Calculated properties

Compound	Functional	Remark	Energy of reaction with all species adsorbed separately [eV]
the reaction cyclo[C(C(C)(CH))CHCHC(CH2)CHCH]* → cyclo[C(CC)CHCHC(CH2)CHCH]* + CH* on Ru(0001)	RPBE//rev-vdW-DF2	not checked against measurements	-0.18